compound & space group & case & method & result \\
\hline
rock-salt ZnTe & Fm-3m, #225 & - & PBEsol & density of states within about 0.2 eV of the Fermi energy 0.488 states/eV per atom; Fermi velocity averaged over the Fermi surface 6.764 10⁵ m/s \\
In4AlBAs6 & P3m1 & - & PBEsol & mass density 5.267 g/cm3; average nearest-neighbor distance 2.465 Å; lattice parameter along the a axis 4.098 Å; c lattice constant 20.52 Å; avg. 1NN shell distance (As site) 2.582 Å \\
In5P3As2 & R3m & - & PBEsol & lattice parameter along the a axis 4.216 Å; c lattice constant 51.65 Å; mass density 5.118 g/cm3; average nearest-neighbor distance 2.564 Å \\
monoclinic Ti2AgCu3Al2 & Pm, #6 & ε_biax = -4.5% in the (010) plane & PBE & volume per atom 14.0 A^3/atom \\